When Cd substituting for Ag (site 2 of 2) in Ag2La4HgSn (Pmmm) (25% Cd) is calculated with HSE06, the DOS near EF (about ±0.4 eV) is 0.788 states/eV per atom.

We ran AM05 on P substituting for N (next to 6 Ta) in Ta3MoN2 (P3m1) (1 in 8) (remark: doubtful: the cell may not be fully relaxed) and found that its DOS near EF (about ±0.4 eV) is 0.556 states/eV per atom.

We ran WC on ε-tantalum mononitride (P-62m) and found that its DOS near EF (about ±0.4 eV) is 0.117 states/eV per atom.

We ran HSE12 on hexagonal Rh3W (P63/mmc) and found that its DOS near EF (about ±0.4 eV) is 0.480 states/eV per atom.

When a neutral Sn vacancy (next to 1 Ge and 3 Sn) in Sn2GeSi (P63mc) (32-atom cell) is calculated with mBEEF, the DOS near EF (about ±0.4 eV) is 0.260 states/eV per atom.

We ran r2SCAN+D3(BJ) on Cl substituting for S (site 2 of 4) in VSn2NbS8 (P2/m) (1 in 16) and found that its DOS near EF (about ±0.4 eV) is 0.121 states/eV per atom, its spin polarization near EF is 60.17 %, its net μ_spin per cell is 5 Bohr magnetons and its maximum local spin moment is 1.718 Bohr magnetons.

When a neutral hafnium-site vacancy (V_Hf) in hexagonal hafnium mononitride (HfN) (P63/mmc) (36-atom cell) is calculated with HSE06, the DOS near EF (about ±0.4 eV) is 0.190 states/eV per atom.

We ran SG4 on zinc at the aluminum position (Zn_Al) (site 1 of 3) in tetragonal Al3AuNi4 (P4/mmm) (1 in 12) and found that its DOS near EF (about ±0.4 eV) is 0.472 states/eV per atom.

When silicon at the germanium position (Si_Ge) in hexagonal Ti2Hf3Ge3 (P63/mcm) (1 in 12) is calculated with HSE06, the DOS near EF (about ±0.4 eV) is 0.378 states/eV per atom.

When monoclinic Mo2ZrB4 (C2/m) is calculated with PBEsol, the DOS near EF (about ±0.4 eV) is 0.362 states/eV per atom.

We ran rev-vdW-DF2 on monoclinic NbTiI6 (C2/m) and found that its DOS near EF (about ±0.4 eV) is 1.048 states/eV per atom, its spin polarization near EF is 8.29 % and its maximum local spin moment is 0.132 Bohr magnetons.

When Ti4GaGeN2 (P-6m2) is calculated with rev-vdW-DF2, the DOS near EF (about ±0.4 eV) is 0.506 states/eV per atom.

When a neutral platinum-on-sulfur antisite (Pt_S) (site 3 of 6) in trigonal Pt3Nb2S6Se4 (P3m1) (45-atom cell) is calculated with r2SCAN+D3(BJ), the DOS near EF (about ±0.4 eV) is 0.321 states/eV per atom.

When a neutral P vacancy (site 1 of 2) in In2PSb (P-3m1) (36-atom cell) is calculated with HSE06, the DOS near EF (about ±0.4 eV) is 0.345 states/eV per atom.

We ran PBEsol on cobalt at the ruthenium position (Co_Ru) (14-fold site) in orthorhombic Ru6GeSi5 (Pmmm) (1 in 12) and found that its DOS near EF (about ±0.4 eV) is 0.286 states/eV per atom.

When tungsten at the chromium position (W_Cr) in tetragonal CrTiHf2N4 (I-4m2) (1 in 4) is calculated with r²SCAN (remark: doubtful), the DOS near EF (about ±0.4 eV) is 0.381 states/eV per atom, the net μ_spin per cell is 9.177 Bohr magnetons and the maximum local spin moment is 2.809 Bohr magnetons.

We ran HSE06 on tellurium at the selenium position (Te_Se) (next to 1 Nb and 2 Zr) in a sheet of NbZr2Se6 (1 in 18) and found that its DOS near EF (about ±0.4 eV) is 0.330 states/eV per atom.

When a neutral Ti vacancy (8-fold site) in Ti2Te3 (R-3) (30-atom cell) is calculated with PBEsol, the DOS near EF (about ±0.4 eV) is 0.682 states/eV per atom.

When a neutral Zr-on-Sc antisite (site 2 of 3) in Sc5ZrP6 (C2/m) (36-atom cell) is calculated with HSE06, the DOS near EF (about ±0.4 eV) is 0.183 states/eV per atom.

When gold at the indium position (Au_In) in β-W-type InNb3 (6.25% Au) is calculated with r²SCAN, the DOS near EF (about ±0.4 eV) is 1.193 states/eV per atom.

When gold at the rhodium position (Au_Rh) in cubic RhMn (Pm-3m) (1 in 16) is calculated with r²SCAN, the DOS near EF (about ±0.4 eV) is 0.722 states/eV per atom, the spin polarization near EF is 61.61 %, the net μ_spin per cell is 68.3 Bohr magnetons and the maximum local spin moment is 3.842 Bohr magnetons.

We ran r²SCAN on a neutral Pt vacancy (8-fold site) in MgTi2Pt2CuZn2 (P-4m2) (32-atom cell) and found that its DOS near EF (about ±0.4 eV) is 0.551 states/eV per atom.

We ran rev-vdW-DF2 on indium at the tantalum position (In_Ta) in A15 SnTa3 (1 in 24) and found that its DOS near EF (about ±0.4 eV) is 0.800 states/eV per atom.

When antimony at the arsenic position (Sb_As) (next to 1 As) in orthorhombic ordered In0.5Al0.5As (Amm2) (1 in 18) is calculated with N12, the DOS near EF (about ±0.4 eV) is 0.335 states/eV per atom.